Simulation summary

Within DFT (PBEsol), Al substituting for Sn (site 1 of 2) in HfSn2SiO8 (Cmm2) (1 in 8) is found to have a substitution energy of -1.59 eV. Within r2SCAN meta-GGA, a neutral vacancy on the Y sublattice (V_Y) in LaYAl₂O₆ (No. 155) (periodic cell with 40 atoms) is found to have a net spin moment of the cell of 3 μB and a largest spin moment on one atom of 0.313 μB. Within DFT (PBE), a neutral vacancy on the N sublattice (V_N) (next to 2 Al, 1 In and 3 Sc) in Sc₃In₂AlN₆ (No. 8) (36-atom simulation cell, with respect to the elemental phases) (remark: doubtful: it includes the strain energy of another functional's geometry) is found to have a formation energy of 2.78 eV. the MgFe₂O₃(001) surface (No. 139) (6.4 Å thick layer) was studied in DFT (PBEsol), where its magnetic moment equals 1.31 μB per atom. the Sc₂TaNbO₈(010) surface (No. 65) (3.5 Å thick layer) was studied in r2SCAN+D3(BJ)-ATM, where its electron affinity equals 4.05 eV. GeSi3 (Cm) was studied in PET-OMat-S (machine-learned potential), where its volume equals 21.1 Å³ per atom. Within HSE06@PBE, the neutral Hf self-interstitial (Hfᵢ) in ordered Hf₀.₅Zr₀.₅O₂ (No. 11) (periodic cell with 24 atoms) is found to have a calculated widest gap near the Fermi level of 3.225 eV and a calculated gap between filled and empty levels of 1.533 eV. Hf₂CrN₃ (No. 164) was studied in rSCAN (remark: doubtful: it includes the strain energy of another functional's geometry), where its formation energy equals -1.58 eV per atom.